Computed values

Within rev-vdW-DF2, Zn substituting for one Mo atom at a depth of 4.6 Å in Mo(100) (remark: this method missed its lab check on pure metals) is found to have a substitution energy (Zn taken from solid Zn, Mo returned to solid Mo) of 0.87 eV. Within optB88-vdW//rev-vdW-DF2, the reaction Ru(CH2CHCHCH2)(PhEt)* + O* → Ru(cyclo[C(CH2CH2)CHCHCHCHCH])(CH2CHCHCH2)* + OH* on Ru(10-15) (PhEt: ethylbenzene) (remark: the same calculation in rev-vdW-DF2 missed its lab check; only an estimate, as no saddle converged; further bonds break past the saddle) is found to have an activation barrier from the separately adsorbed reactants of 1.86 eV. Within dielectric-dependent range-separated hybrid r²SCAN, phosphorus atom replacing tellurium in a free-standing 2H-MoTe₂ monolayer is found to have a highest stable charge of 1 e and a lowest stable charge of -1 e. the gas-phase oxidative addition Co(CH2CHCH2)(CO)2 + H2 → CoH2(CH2CHCH2)(CO)2 was studied in CCSD(T)//ωB97X-D3(BJ) (remark: the same calculation in ωB97M-V missed its lab check on transition metals' reaction enthalpies; a large T1 diagnostic; a species has a lower, rearranged form), where its reaction enthalpy at 298 K equals 15.6 kJ/mol.